Q: What does PBEsol give for a MoVN(100) slab (P4/nmm, no. 129) (7.2 Å film)?
A: The workfunction is 4.10 eV.

Q: What does BEEF-vdW give for a Ga3RhCa3Ge2(10-10) slab (P-62m, no. 189) (5.9 Å film)?
A: The workfunction is 3.56 eV.

Q: What does HISS+SOC give for a CuGe2As3(010) slab (Imm2, no. 44) (11.8 Å film)?
A: The workfunction is 4.86 eV.

Task: estimate the HISS result for a 2D slab of AuSb2S2 (P2_1/m, no. 11) (2 layers) (remark: doubtful).
Answer: workfunction 5.50 eV

Q: What does HSE06 give for a Cu2LaP2(100) slab (P4/nmm, no. 129) (4.2 Å film)?
A: The workfunction is 4.18 eV.

Task: estimate the HISS result for a slab cut parallel to the (010) plane of NiIrCr (about 8 Å thick (on the ordered crystal's own axes), with W for the outermost Cr).
Answer: workfunction 5.45 eV

Task: estimate the LDA result for a slab cut parallel to the (001) plane of AlCu2 (about 11 Å thick, with Sn for the outermost Al).
Answer: workfunction 4.64 eV

Task: estimate the HSE06 result for a slab cut parallel to the (100) plane of NiCaCN (about 9 Å thick (on the ordered crystal's own axes), with Sr for the outermost Ca).
Answer: workfunction 2.44 eV

Q: What does PBEsol give for an In4AgAu(101) slab (P4/mmm, no. 123) (7.6 Å film)?
A: The workfunction is 3.99 eV.

Q: What does HSE06 give for a PdCo6Fe(11-20) slab (P3m1, no. 156) (5.0 Å film) (remark: doubtful: the run may have ended in a false, metastable or unconverged electronic or spin state)?
A: The workfunction is 4.37 eV.

Task: estimate the r2SCAN+D3(BJ)-ATM result for a ZnRh5(101) slab (P4/mmm, no. 123) (10.5 Å film).
Answer: workfunction 4.61 eV

Q: What does HSE06 give for a (110) film of PdNi2Zn3 (about 8 Å thick, with Cu for the outermost Ni)?
A: The workfunction is 4.56 eV.

Task: estimate the r2SCAN+D3(BJ) result for a 2D slab of TaZr2Te6 (C2/m, no. 12) (2 layers).
Answer: workfunction 4.74 eV

Q: What does LDA give for an AuBa2O4(001) slab (I4/mmm, no. 139) (19.3 Å film) (remark: doubtful)?
A: The workfunction is 3.52 eV.

Q: What does HSE06 give for a Ga2Mg(110) slab (I4/mmm, no. 139) (10.7 Å film)?
A: The workfunction is 3.79 eV.

Q: What does LDA give for a PtU2C2(110) slab (I4/mmm, no. 139) (9.8 Å film)?
A: The workfunction is 3.04 eV.